Computed values

According to r2SCAN+rVV10, C7H12O4 (C2, #5) has a n(C 2p) per atom summed over filled states of 2.7, a C 2p-band center vs. VBM (occupied states) of -4.65 eV, a n(H 1s) per atom summed over filled states of 0.6, a H 1s-band center vs. VBM (occupied states) of -4.67 eV, a n(O 2p) per atom summed over filled states of 4.6 and an O 2p-band center vs. VBM (occupied states) of -3.79 eV.

At the r2SCAN meta-GGA level, NaVNH3O3 (P63, #173) shows a n(V 3d) per atom summed over filled states of 3.0, a V 3d-band center vs. VBM (occupied states) of -2.42 eV, a n(O 2p) per atom summed over filled states of 4.8, an O 2p-band center vs. VBM (occupied states) of -1.50 eV, a n(N 2p) per atom summed over filled states of 4.3 and a N 2p-band center vs. VBM (occupied states) of -4.92 eV.

At the r2SCAN+rVV10 level, K3Gd(C2O4)3·3H2O (P-1) shows a n(K 3p) per atom summed over filled states of 6.0, a K 3p-band center vs. VBM (occupied states) of -11.11 eV, a n(Gd 5d) per atom summed over filled states of 1.2, a Gd 5d-band center vs. VBM (occupied states) of -3.98 eV, a n(Gd 4f) per atom summed over filled states of 7.0 and a Gd 4f-band center vs. VBM (occupied states) of -2.40 eV.

According to r2SCAN meta-GGA, La5Pd2Ga (I4/mcm) has a n(La 5d) per atom summed over filled states of 2.1, a lanthanum 5d band centre (filled states only, Fermi level at zero) of -1.57 eV, a n(La 4f) per atom summed over filled states of 0.1, a lanthanum 4f band centre (filled states only, Fermi level at zero) of -1.44 eV, a n(Pd 4d) per atom summed over filled states of 9.2 and a palladium 4d band centre (filled states only, Fermi level at zero) of -3.52 eV.

At the r2SCAN+U level, FeNi3La4O12 (P-1, #2) shows a n(Fe 3d) per atom summed over filled states of 5.6, an iron 3d band centre (filled states only, Fermi level at zero) of -6.39 eV, a n(O 2p) per atom summed over filled states of 4.9 and an oxygen 2p band centre (filled states only, Fermi level at zero) of -3.07 eV.

At the r2SCAN meta-GGA level, Be3Cu4Sc2 (Fmmm, #69) shows a n(Sc 3d) per atom summed over filled states of 1.9, a scandium 3d band centre (filled states only, Fermi level at zero) of -1.95 eV, a n(Cu 3d) per atom summed over filled states of 9.7 and a copper 3d band centre (filled states only, Fermi level at zero) of -3.40 eV.

According to r2SCAN meta-GGA, TlGeAsO6 (P312, #149) has a n(O 2p) per atom summed over filled states of 4.9 and an O 2p-band center vs. VBM (occupied states) of -2.38 eV.

According to r2SCAN meta-GGA, Ni4Ca2GeSi (P-3m1, #164) has a n(Ni 3d) per atom summed over filled states of 9.0, a nickel 3d band centre (filled states only, Fermi level at zero) of -1.96 eV, a n(Ge 4s) per atom summed over filled states of 1.5, a germanium 4s band centre (filled states only, Fermi level at zero) of -9.57 eV, a n(Ge 4p) per atom summed over filled states of 3.5 and a germanium 4p band centre (filled states only, Fermi level at zero) of -3.64 eV.

According to r2SCAN meta-GGA, Ga3CoBa (Pm-3m, #221) has a n(Ba 5p) per atom summed over filled states of 5.9, a barium 5p band centre (filled states only, Fermi level at zero) of -13.82 eV, a n(Co 3d) per atom summed over filled states of 8.0, a cobalt 3d band centre (filled states only, Fermi level at zero) of -2.48 eV, a n(Ga 4s) per atom summed over filled states of 1.4 and a gallium 4s band centre (filled states only, Fermi level at zero) of -6.44 eV.

According to r2SCAN+U, alluaudite-type KCu4As3O12 has a n(As 4p) per atom summed over filled states of 1.2, an As 4p-band center vs. VBM (occupied states) of -4.87 eV, a n(O 2p) per atom summed over filled states of 5.1 and an O 2p-band center vs. VBM (occupied states) of -2.72 eV.

At the r2SCAN+U+rVV10 level, Cr2In3Br9 (P3m1, #156) shows a n(In 5s) per atom summed over filled states of 1.9, an In 5s-band center vs. VBM (occupied states) of -2.14 eV, a n(In 5p) per atom summed over filled states of 0.8, a n(Cr 3d) per atom summed over filled states of 4.6, a Cr 3d-band center vs. VBM (occupied states) of -2.72 eV and a n(Br 4p) per atom summed over filled states of 5.3.

According to r2SCAN meta-GGA, Cd2EuP2 (P-3m1, #164) has a n(Eu 5d) per atom summed over filled states of 1.6, a n(Eu 4f) per atom summed over filled states of 6.9, a europium 4f band centre (filled states only, Fermi level at zero) of -0.42 eV, a n(Cd 4d) per atom summed over filled states of 10, a cadmium 4d band centre (filled states only, Fermi level at zero) of -9.98 eV and a n(P 3p) per atom summed over filled states of 4.4.

At the r2SCAN meta-GGA level, Al8Ni4Zr (I4/mmm, #139) shows a n(Zr 4d) per atom summed over filled states of 3.3, a zirconium 4d band centre (filled states only, Fermi level at zero) of -2.35 eV, a n(Ni 3d) per atom summed over filled states of 8.9, a nickel 3d band centre (filled states only, Fermi level at zero) of -2.46 eV, a n(Al 3p) per atom summed over filled states of 2.3 and an aluminum 3p band centre (filled states only, Fermi level at zero) of -4.25 eV.

At the r2SCAN meta-GGA level, double perovskite TaGdSr2O6 shows a n(O 2p) per atom summed over filled states of 5.0 and an O 2p-band center vs. VBM (occupied states) of -1.73 eV.

According to r2SCAN meta-GGA, CuSr2H6 (I4/mmm, #139) has a n(Cu 3d) per atom summed over filled states of 9.6, a copper 3d band centre (filled states only, Fermi level at zero) of -3.74 eV, a n(H 1s) per atom summed over filled states of 1.5 and a hydrogen 1s band centre (filled states only, Fermi level at zero) of -3.78 eV.

According to r2SCAN+rVV10, PdBaSb (P-6m2, #187) has a n(Ba 5p) per atom summed over filled states of 6.0, a barium 5p band centre (filled states only, Fermi level at zero) of -13.25 eV, a n(Pd 4d) per atom summed over filled states of 9.5, a palladium 4d band centre (filled states only, Fermi level at zero) of -2.56 eV, a n(Sb 5s) per atom summed over filled states of 1.7 and an antimony 5s band centre (filled states only, Fermi level at zero) of -9.01 eV.